First-principles data

[the Bethe-Salpeter equation (on r2SCAN's bands)] Na2CN2 (space group C2/m): binding energy of the lowest singlet exciton by the Bethe-Salpeter equation = 1.308 eV, height of the first bright exciton above the lowest singlet = 965 meV, separation of the lowest singlet from the first that isn't dark = 413 meV, total oscillator strength of the first bright exciton = 0.29 per nm³, best-polarised oscillator strength of the first bright exciton = 0.9 per nm³, height of the lowest singlet exciton above the lowest triplet = 544.1 meV
[the Bethe-Salpeter equation (on r2SCAN's bands)] BrF5 (space group Cmc21): binding energy of the lowest singlet exciton by the Bethe-Salpeter equation = 3.628 eV, height of the lowest singlet exciton above the lowest triplet = 745.1 meV, best-polarised oscillator strength of the first bright exciton = 0.72 per nm³, total oscillator strength of the first bright exciton = 0.24 per nm³, separation of the lowest singlet from the first that isn't dark = 0.000 meV, height of the first bright exciton above the lowest singlet = 0.000 meV
[the Bethe-Salpeter equation (on r2SCAN's bands)] CaTi2SnO6 (space group Pmc21): binding energy of the lowest singlet exciton by the Bethe-Salpeter equation = 0.301 eV, separation of the lowest singlet from the first that isn't dark = 0.000 meV, height of the lowest singlet exciton above the lowest triplet = 34.2 meV
[the Bethe-Salpeter equation (on r2SCAN's bands)] Sr2GeO4 (space group P21/c): binding energy of the lowest singlet exciton by the Bethe-Salpeter equation = 0.642 eV, height of the lowest singlet exciton above the lowest triplet = 225.9 meV, best-polarised oscillator strength of the first bright exciton = 1.3 per nm³, total oscillator strength of the first bright exciton = 0.42 per nm³, separation of the lowest singlet from the first that isn't dark = 0.000 meV, height of the first bright exciton above the lowest singlet = 0.000 meV
[the Bethe-Salpeter equation (on r2SCAN's bands)] Li2(OH)I (space group Pnma): binding energy of the lowest singlet exciton by the Bethe-Salpeter equation = 0.910 eV, height of the lowest singlet exciton above the lowest triplet = 241.0 meV, best-polarised oscillator strength of the first bright exciton = 8.4 per nm³, total oscillator strength of the first bright exciton = 2.81 per nm³, separation of the lowest singlet from the first that isn't dark = 0.000 meV, height of the first bright exciton above the lowest singlet = 0.000 meV
[the Bethe-Salpeter equation (on r2SCAN's bands)] Mg2GeSiN4 (space group Pc), gap: HSE06: binding energy of the lowest singlet exciton by the Bethe-Salpeter equation = 0.204 eV, height of the first bright exciton above the lowest singlet = 0.000 meV, separation of the lowest singlet from the first that isn't dark = 0.000 meV, total oscillator strength of the first bright exciton = 0.57 per nm³, best-polarised oscillator strength of the first bright exciton = 1.7 per nm³
[the Bethe-Salpeter equation (on r2SCAN's bands)] Ga2TeS2 (space group I41md), gap: HSE06: binding energy of the lowest singlet exciton by the Bethe-Salpeter equation = 0.3008 eV, height of the first bright exciton above the lowest singlet = 205 meV, separation of the lowest singlet from the first that isn't dark = 113 meV, total oscillator strength of the first bright exciton = 0.86 per nm³, best-polarised oscillator strength of the first bright exciton = 1.3 per nm³
[the Bethe-Salpeter equation (on r2SCAN's bands)] Sm(OH)2Cl (space group Pnma): binding energy of the lowest singlet exciton by the Bethe-Salpeter equation = 0.726 eV, height of the lowest singlet exciton above the lowest triplet = 49.7 meV, separation of the lowest singlet from the first that isn't dark = 432 meV, height of the first bright exciton above the lowest singlet = 432 meV